## formation of RuO(SiF3)F3 from RuOF4 and SiF2 via gas-phase insertion
PW6B95-D3(BJ)//ωB97X-D3(BJ) results
remark: the same calculation in ωB97M-V missed its lab check on transition metals' reaction enthalpies; a species has a lower, rearranged form
enthalpy change of the reaction at 298 K: -351.5 kJ/mol

## gas-phase reaction Si(CH3)2(NH2)2 + NH3 → Si(CH3)(NH2)3 + CH4
PW6B95-D3(BJ)//ωB97X-D3(BJ) results
enthalpy change of the reaction at 298 K: -70.9 kJ/mol

## reaction Si(CH3)3(N(CH3)2) + HBr → SiBr(CH3)3 + HN(CH3)2 in the gas phase
PBE0-D3(BJ)//ωB97X-D3(BJ) results
enthalpy change of the reaction at 298 K: -57.0 kJ/mol

## HfH3I + AlH3 → HfH4 + AlH2I (gas-phase ligand exchange)
ωB97M-V//ωB97X-D3(BJ) results
remark: not checked against measurements
enthalpy change of the reaction at 298 K: 49.9 kJ/mol
reaction Gibbs free energy (T = 100 °C, p = 1 bar): 50.5 kJ/mol
reaction Gibbs free energy (T = 200 °C, p = 1 bar): 50.7 kJ/mol
reaction Gibbs free energy (T = 300 °C, p = 1 bar): 50.9 kJ/mol
reaction Gibbs free energy (T = 400 °C, p = 1 bar): 51.0 kJ/mol

## gas-phase reaction TiI4 + HBr → TiBrI3 + HI
PBE0-D3(BJ)//ωB97X-D3(BJ) results
remark: the same calculation in ωB97M-V missed its lab check on transition metals' reaction enthalpies
enthalpy change of the reaction at 298 K: -8.4 kJ/mol

## gas-phase protonolysis Rh(hfac)(CO)2 + HCl → RhCl(CO)2 + Hhfac, Hhfac: hexafluoroacetylacetone (enol), hfac: hexafluoroacetylacetonate
ωB97M-V//ωB97X-D3(BJ) results
remark: this method missed its lab check on transition metals' reaction enthalpies
enthalpy change of the reaction at 298 K: 85.8 kJ/mol
reaction Gibbs free energy (T = 100 °C, p = 1 bar): 63.3 kJ/mol
reaction Gibbs free energy (T = 200 °C, p = 1 bar): 56.9 kJ/mol
reaction Gibbs free energy (T = 300 °C, p = 1 bar): 50.7 kJ/mol
reaction Gibbs free energy (T = 400 °C, p = 1 bar): 44.4 kJ/mol

## gas-phase reaction Nb(CH3O)5 + HI → Nb(CH3O)4I + CH3OH
PBE0-D3(BJ)//ωB97X-D3(BJ) results
remark: the same calculation in ωB97M-V missed its lab check on transition metals' reaction enthalpies
enthalpy change of the reaction at 298 K: -39.8 kJ/mol

## abstraction reaction CH3 + Sb(N(CH3)2)3 → Sb(CH3NCH2)(N(CH3)2)2 + CH4 (gas phase)
r2SCAN-D4//ωB97X-D3(BJ) results
enthalpy change of the reaction at 298 K: -61.5 kJ/mol

## gas-phase elimination of Hacac (enol acetylacetone) from Ir(acac)(CO)2 + HBr, forming IrBr(CO)2, Hacac: acetylacetone (enol), acac: acetylacetonate
ωB97M-V//ωB97X-D3(BJ) results
remark: this method missed its lab check on transition metals' reaction enthalpies
enthalpy change of the reaction at 298 K: 72.7 kJ/mol
reaction Gibbs free energy (T = 100 °C, p = 1 bar): 50.9 kJ/mol
reaction Gibbs free energy (T = 200 °C, p = 1 bar): 45.0 kJ/mol
reaction Gibbs free energy (T = 300 °C, p = 1 bar): 39.3 kJ/mol
reaction Gibbs free energy (T = 400 °C, p = 1 bar): 33.7 kJ/mol

## Mo(CH3)Cl3 + Al(CH3)3 → Mo(CH3)2Cl2 + Al(CH3)2Cl (gas-phase ligand exchange)
CCSD(T)//ωB97X-D3(BJ) results
remark: not checked against measurements
enthalpy change of the reaction at 298 K: -42.0 kJ/mol

## gas-phase abstraction Sc(Me-amd)Cp2 + OH → Sc(CH3NC(CH3)NCH2)Cp2 + H2O, Me-amd: N,N'-dimethylacetamidinate
PW6B95-D3(BJ)//ωB97X-D3(BJ) results
remark: the same calculation in ωB97M-V missed its lab check on transition metals' reaction enthalpies
enthalpy change of the reaction at 298 K: -139.6 kJ/mol

## gas-phase oxidative addition CuCp + H2O → CuHCp(OH)
r2SCAN-D4//ωB97X-D3(BJ) results
remark: the same calculation in ωB97M-V missed its lab check on transition metals' reaction enthalpies
enthalpy change of the reaction at 298 K: -15.7 kJ/mol